Computed values

crystal & case & functional & remark & result \\
\hline
ferroelectric orthorhombic HfO2 & Ru atom occupying a Hf lattice site (Ru_Hf) & r2SCAN & - & net atomic charge of Ru from Bader analysis, defect charge state +4 2.46 e; net atomic charge of Ru from Bader analysis, defect charge state +3 2.30 e; net atomic charge of Ru from Bader analysis, defect charge state +2 2.23 e; net atomic charge of Ru from Bader analysis, defect charge state +1 2.14 e; net atomic charge of Ru from Bader analysis, defect charge state 0 1.87 e; net atomic charge of Ru from Bader analysis, defect charge state -1 1.55 e \\
(0001) surface of ruthenium with one adatom & added Ru atom (originally bonded to 3 Ru) carrying 1 CO, 1.57 nm² cell & r2SCAN+rVV10 & its electronic state is in doubt & Bader net atomic charge (NAC) of Ru 0.14 e; total Bader charge on the ligands -0.42 e; outward displacement of the Ru atom 0.06 angstrom; shortest Ru–surface bond length 2.39 angstrom; no. of Ru-surface bonds left 3 \\